Computed values

We ran PBEsol ΔSCF on r2SCAN+rVV10 geometries on a C atom (in C4H12NSi; bonded to N and 3 C) of the adsorbed product of the step O-H* + SiH2(NHtBu)2 → O-SiH2(NHtBu)* + tBuNH2 on amorphous SiO2 with 4.1 OH per nm² (coverage 0.69 per nm²) (remark: not checked against measurements; one small patch, and a learned potential made the glass; the surface is metastable, as it has a lower form; the product may have lower forms) and found that its core-level C 1s binding-energy shift (relative to C bonded to N and 3 C in gaseous SiH2(NHtBu)2) is 0.14 eV. We ran r2SCAN ΔSCF on r2SCAN+rVV10 geometries on a C atom (in C12H10Co2O6; bonded to O, C and 2 Co) of reacted dicobalt hexacarbonyl tert-butylacetylene (rearranged) on Mo(110)-(2×1)-O (θ = 1/2, 3-fold hollow sites) (adsorbed at a surface density of 0.55 × 10¹⁴ per cm²) (remark: not checked against measurements; other products may be lower) and found that its core-level C 1s binding-energy shift (relative to C bonded to O and Co in gaseous CCTBA, a mean over 6 such atoms, after adding the adsorbate-free surface's work function) is -2.84 eV, its initial-state part of the C 1s shift (relative to C bonded to O and Co in gaseous CCTBA, a mean over 6 such atoms, after adding the adsorbate-free surface's work function) is 0.03 eV and its final-state (screening) part of the C 1s shift (relative to C bonded to O and Co in gaseous CCTBA, a mean over 6 such atoms, after adding the adsorbate-free surface's work function) is -2.87 eV.